Compound, Symmetry, Method, Result
rhombohedral CuPt₂Te₂, R3̄m, r²SCAN, density ρ 11.83 g/cm³; energy relative to competing phases 137 meV atom⁻¹; cohesive energy per atom 4.16 eV per atom; D(EF) 0.32 per eV per atom
monoclinic HgPtTe₄₀Zn₃₈, Pm, r2SCAN+rVV10, atomic volume 28.2 Å3/atom
orthorhombic Bi₅CsTi₂Zn, Cmmm, r2SCAN+rVV10, shear elastic modulus 15 GPa; Young's modulus 38 GPa
hexagonal Be₈CaN₆, P6̄, r2SCANh, net magnetic moment μ 0.00 μB per atom
Y2Cu2O2(OH)SeS, R-3m, r2SCAN+rVV10, bulk modulus 86 GPa
monoclinic Cl₁₂Cu₂MgRe₂, P2, r2SCAN+rVV10, shear elastic modulus 9 GPa; Young's modulus 23 GPa
tetragonal Ba₃₁BrNaO₃₁, I4mm, PBE0, atomic volume 21.4 Å3/atom
orthorhombic O₅SnTi₂(010) slab, Cmcm, r²SCAN, ionization potential 5.62 eV
In2Ti8N9, R-3m, r²SCAN, mean specific surface energy of the Wulff polyhedron 0.71 J m⁻²; area fraction of the dominant facet family in the Wulff shape 68 %; equilibrium morphology flatness 4.24; elongation of the Wulff polyhedron 1; degree of sphericity of the equilibrium crystal habit 0.63; energy of formation for a particle 5 nanometres in size -1.536 eV per atom
hexagonal MoNbS₃, P6₃22, r²SCAN, shear elastic modulus 82 GPa; Young's modulus 201 GPa
Mn2Ni3Ga, P63/mmc, r²SCAN, net magnetic moment μ 0.00 μB per atom
tetragonal Pd₅Si₂Y₂, P4/mmm, r²SCAN, net magnetic moment μ 0.00 μB per atom